{"formula": "WTaS2Te2", "sg": "Pm", "xc": "PBE+D3(BJ)", "D(E) averaged from about 0.4 eV below to about 0.4 eV above EF [states/eV per atom]": 0.391}
{"formula": "Mg3FeB8", "sg": "Cmmm", "case": "biaxially strained by +0.5% in the (001) plane", "xc": "GGA-PBE", "D(E) averaged from about 0.4 eV below to about 0.4 eV above EF [states/eV per atom]": 0.315, "spin polarization near the Fermi level [%]": -4.47, "largest single-site spin moment (m_max) [μB]": 1.625, "elastic strain energy [meV atom⁻¹]": 0.525, "mean in-plane stress (negative in compression) [GPa]": 1.790}
{"formula": "Ni2AuIn3", "sg": "Cccm", "case": "under an applied pressure of 7.5 GPa", "xc": "LDA", "D(E) averaged from about 0.4 eV below to about 0.4 eV above EF [states/eV per atom]": 0.420}
{"formula": "TaW2SnS8", "sg": "Pmm2", "xc": "PBE+D3(BJ)", "D(E) averaged from about 0.4 eV below to about 0.4 eV above EF [states/eV per atom]": 0.352}
{"formula": "HfMo2VO8", "sg": "P-4m2", "xc": "GGA-PBEsol", "D(E) averaged from about 0.4 eV below to about 0.4 eV above EF [states/eV per atom]": 0.474, "spin polarization near the Fermi level [%]": 18.37, "largest single-site spin moment (m_max) [μB]": 0.419}
{"formula": "CuInI4", "sg": "P-3m1", "case": "+2.4% biaxial strain in the (0001) plane", "xc": "LDA", "D(E) averaged from about 0.4 eV below to about 0.4 eV above EF [states/eV per atom]": 0.784, "elastic strain energy [meV atom⁻¹]": 5.734, "mean in-plane stress (negative in compression) [GPa]": 1.207}
{"formula": "spinel Co2SiO4", "xc": "BLYP", "D(E) averaged from about 0.4 eV below to about 0.4 eV above EF [states/eV per atom]": 0.587, "spin polarization near the Fermi level [%]": -99.41, "largest single-site spin moment (m_max) [μB]": 2.541, "experimental value": "Co2SiO4 (Pnma): ordered moment = 3.35 μB (single crystal, for Co, 2.5 K, Co2 (4c) site, neutron diffraction)"}
{"formula": "W3MoFe8", "sg": "P3m1", "case": "biaxially strained by -1% in the (10-10) plane", "xc": "GGA-PBE", "remark": "doubtful", "D(E) averaged from about 0.4 eV below to about 0.4 eV above EF [states/eV per atom]": 1.181, "spin polarization near the Fermi level [%]": 6.95, "largest single-site spin moment (m_max) [μB]": 1.150, "elastic strain energy [meV atom⁻¹]": 3.828, "mean in-plane stress (negative in compression) [GPa]": -4.919}